Pd2Al3 (P-3m1), free-standing 1.48 nm thick (11-20) film, 7 atomic layers by PBEsol on rescaled r2SCAN geometries (remark: not checked against measurements) => per-atom excess energy E_exc vs. bulk (0 K) 0.207 eV per atom, excess energy per unit nominal surface area at 0 K 1.55 J m-2